{"compound": "Rb2SnZn2Te4", "space_group": "C2/m, no. 12", "method": "PET-OMAD-S (machine-learned potential)", "ΔE_f [eV atom⁻¹]": -0.61}
{"compound": "Ba2SnO4", "space_group": "P21/m, no. 11", "method": "r2SCAN meta-GGA", "ΔE_f [eV atom⁻¹]": -2.40}
{"compound": "Heusler Co2MnSb", "space_group": "Fm-3m", "method": "DFT-LDA", "ΔE_f [eV atom⁻¹]": 0.01}
{"compound": "RuC2", "space_group": "Immm, no. 71", "method": "HSE06 hybrid DFT", "ΔE_f [eV atom⁻¹]": 0.83}
{"compound": "Hf3S4Se2", "space_group": "Cm, no. 8", "method": "r²SCAN+rVV10", "ΔE_f [eV atom⁻¹]": -1.77}
{"compound": "Cs2BaZn2Se3S", "space_group": "Cm, no. 8", "method": "r²SCAN+rVV10", "ΔE_f [eV atom⁻¹]": -1.42}
{"compound": "FeRu3Pt8", "space_group": "C2/m, no. 12", "method": "SevenNet-l3i5 (machine-learned potential)", "remark": "not the ground state", "ΔE_f [eV atom⁻¹]": -0.03}
{"compound": "MgLaPd2", "space_group": "P4/mmm, no. 123", "method": "HSE06 hybrid DFT", "remark": "doubtful: it includes the strain energy of another functional's geometry", "ΔE_f [eV atom⁻¹]": -0.82}
{"compound": "RhPt2Zn", "space_group": "I-4m2, no. 119", "method": "PET-OMat-S (machine-learned potential)", "ΔE_f [eV atom⁻¹]": -0.24}
{"compound": "Sn2Ge4SeTe5", "space_group": "P3m1, no. 156", "method": "r2SCAN meta-GGA", "ΔE_f [eV atom⁻¹]": -0.12}
{"compound": "HfTiAg2", "space_group": "P4mm, no. 99", "method": "r²SCAN+SOC", "ΔE_f [eV atom⁻¹]": -0.07}
{"compound": "CoMn8", "space_group": "I4/mmm, no. 139", "method": "DFT-LDA", "remark": "not the ground state; doubtful: it includes the strain energy of another functional's geometry", "ΔE_f [eV atom⁻¹]": -0.01}
{"compound": "LiTiPtIn", "space_group": "F-43m", "method": "r2SCAN meta-GGA", "ΔE_f [eV atom⁻¹]": -0.76}
{"compound": "FrCsTiCl6", "space_group": "F-43m, no. 216", "method": "DFT (PBEsol)", "ΔE_f [eV atom⁻¹]": -1.92}
{"compound": "GaSc3InN5", "space_group": "Imm2", "method": "optB88-vdW", "remark": "doubtful: it includes the strain energy of another functional's geometry", "ΔE_f [eV atom⁻¹]": -1.31}
{"compound": "LiCa2Mg3Au6", "space_group": "Cmmm, no. 65", "method": "OFR2", "ΔE_f [eV atom⁻¹]": -0.60}
{"compound": "HfZrInN", "space_group": "P-3m1, no. 164", "method": "HSE06 hybrid DFT", "ΔE_f [eV atom⁻¹]": -1.14}
{"compound": "Ba4Co2Ag2CN", "space_group": "I4/mmm, no. 139", "method": "r2SCAN meta-GGA", "ΔE_f [eV atom⁻¹]": -0.16}
{"compound": "Ba3SSe2", "space_group": "Immm, no. 71", "method": "r²SCAN-L", "ΔE_f [eV atom⁻¹]": -2.31}
{"compound": "Ba2Ga2Al2Se5S3", "space_group": "P1, no. 1", "method": "PET-OMat-S (machine-learned potential)", "ΔE_f [eV atom⁻¹]": -1.25}
{"compound": "Al2TeSe", "space_group": "P-6m2, no. 187", "method": "rVV10", "ΔE_f [eV atom⁻¹]": -0.52}
{"compound": "ScZn2Al3", "space_group": "P6/mmm, no. 191", "method": "r2SCAN meta-GGA", "ΔE_f [eV atom⁻¹]": -0.15}
{"compound": "TiZr2Ru", "space_group": "I4/mmm, no. 139", "method": "GAM", "ΔE_f [eV atom⁻¹]": -0.25}
{"compound": "Ta2WZrC4", "space_group": "Cmmm, no. 65", "method": "DFT (PBEsol)", "ΔE_f [eV atom⁻¹]": -0.59}